Computed values

TiSnSb (100) [Fddd, #70], 8.2 Å film
functional: HSE12
work function Φ: 4.25 eV

In3PSb2 [P-3m1, #164], substitutional S on the P site (S_P), 1 in 4
functional: HISS
near-Fermi-level density of states (DOS, window half-width ≈ 0.4 eV): 0.376 states/eV per atom

MnP-type NiSi (001) [Pnma, #62], 5.5 Å film
functional: DFT-PBEsol
surface formation energy: 2.06 J/m^2

SrAuP (11-20) [P-6m2, #187], 10.6 Å film
functional: DFT-r2SCAN
average nearest-neighbour interatomic distance: 2.654 Å
film thickness t from the outermost nuclear positions: 8.771 Å
minimum nearest-neighbour distance: 2.385 Å

CaAsSe3 [P1, #1], substitutional I on the Se site (I_Se) (site 4 of 6), 1 in 18
functional: DFT-HSE06
remark: doubtful: the cell, or its vacuum, may be too small for this result
calculated max. energy gap near E_F: 0.415 eV

vacancy-ordered double perovskite Rb2ZrCl6 (111) [Fm-3m, #225], 11.7 Å film
functional: DFT-r2SCAN
E_vac − E_VBM: 7.26 eV

anti-rutile Ti2N (101), 10.2 Å film
functional: DFT-r2SCAN
average nearest-neighbour interatomic distance: 2.036 Å
film thickness t from the outermost nuclear positions: 8.730 Å
minimum nearest-neighbour distance: 1.999 Å

TiRuFeGe [F-43m]
functional: r²SCAN+rVV10
ΔH_f: -0.52 eV per atom